{"compound": "CoHfNiSi₂ (100) surface", "space_group": "I4̄m2", "system": "3.7 Å film", "method": "DFT-PBE", "near-Fermi-level density of states (DOS, window half-width ≈ 0.2 eV) [states/eV per atom]": 0.580}
{"compound": "Ag₃As (0001) surface", "space_group": "P6₃/mmc", "system": "4.8 Å film", "method": "RPBE", "near-Fermi-level density of states (DOS, window half-width ≈ 0.2 eV) [states/eV per atom]": 0.322}